Pm$\bar{3}$m SrTl (100) deposited on Pnma Ca$_2$Ge (001); r2SCAN+rVV10; minimum interfacial distance: 2.77 Å; interface dipole Δ: 1.29 eV